r2SCAN+rVV10 predicts that a bromine substitutional on iodine (3-fold site) in Bi6I12PbPt in R-3 (sublattice concentration 1/24) has a ΔE_sub of -0.26 eV.
MVS gives the (110) surface of Hf4Pd in I4/mmm (6.8 Å film) a calculated VBM–CBM gap of 0.00 eV.
HSE06+D3(BJ) predicts that a tungsten substitutional on molybdenum (next to 5 S and 1 Se) in ordered MoVS3.5Se0.5 in P1 (sublattice concentration 1/4) (remark: doubtful: the cells may differ in a second way, such as a distortion that only some of them made, so their differences needn't come from the stated change) has a near-Fermi-level density of states (DOS, window half-width ≈ 0.4 eV) of 0.191 states/eV per atom.
PBEsol predicts that the (010) facet of HfMn6Ta5 in Cmmm (d_slab = 12.9 Å) has a net magnetic moment μ of 0.23 μB/atom.
HSE12s predicts that a free-standing 2D crystal of HfS6TaZr in P312 (number of layers: 2) has a near-Fermi-level density of states (DOS, window half-width ≈ 0.2 eV) of 0.357 states/eV per atom.
rev-vdW-DF2 gives chalcopyrite As2CdGe (remark: doubtful: the k-points may have missed a band edge, or a crossing of bands) a calculated gap between the highest occupied and lowest unoccupied levels of 0.181 eV.
PBEsol gives Mo6VW5 in Immm an average volume per atom of 15.3 Å³/atom.
r2SCAN predicts that C4HfTa3 in Cmmm has a near-Fermi-level density of states (DOS, window half-width ≈ 0.4 eV) of 0.281 states/eV per atom.